First-principles data

[GGA-PBE] anatase hafnium oxide in I41/amd (remark: doubtful: it includes the strain energy of another functional's geometry): energy relative to the P21/c structure = -3.74 meV/atom
[GGA-PBEsol] h-tungsten trioxide in P6/mmm (remark: doubtful: it includes the strain energy of another functional's geometry): energy relative to the P21/c structure = 21.45 meV/atom